DFT results

r2SCAN+rVV10 predicts that the etch step (*Si)2(*SiF)SiF → the surface without it + SiF2(g) (SiF2 leaving, with its neighbour's F) on Si(100)-(2×1), with one F on each dimer atom (1.18 nm² cell) (remark: the saddle covers only part of the step) has a r(Si-F) at the TS, bond formed of 1.77 angstrom, an interatomic Si-F distance in the activated complex (bond cleaved by the reaction) of 2.11 angstrom, a Si-Si distance at the transition state (a bond that the reaction breaks, shortest of 3) of 2.35 Å, a Si-Si distance at the transition state (a bond that the reaction breaks, longest of 3) of 2.42 Å and a lower-bound estimate of the imaginary harmonic frequency at the transition state of 176 cm⁻¹. r2SCAN+rVV10 gives the etch step (*O)2SiF2 + HF(g) + HF(g) → (*O)SiF3 + *OH + HF(g) (HF breaking the Si-O back bond, with a second HF as the proton's relay) on α-quartz SiO2(0001) with 9.7 geminal silanols per nm² (1.44 nm² cell) (remark: the saddle covers only a later part of the step) a r(Si-F) at the TS, bond formed of 1.69 angstrom, a r(F-H) at the TS, bond formed of 0.94 angstrom, a r(O-H) at the TS, bond formed of 1.02 angstrom, a F-H distance at the transition state, a bond that the reaction breaks, shorter of two of 1.63 angstrom, a F-H distance at the transition state, a bond that the reaction breaks, longer of two of 2.87 angstrom and an interatomic Si-O distance in the activated complex (bond cleaved by the reaction) of 1.89 angstrom.